Simulation summary

At the DFT-r2SCAN level, Heusler MnRh2Ge [Fm-3m, No. 225] shows a formation energy of -0.59 eV per atom.